First-principles data

WB4 in P63/mmc
functional: RPBE
C33: 944 GPa
C44: 150 GPa
C66: 212 GPa

orthorhombic BeSiN2
functional: rev-vdW-DF2
C33: 516 GPa
C44: 156 GPa
C66: 183 GPa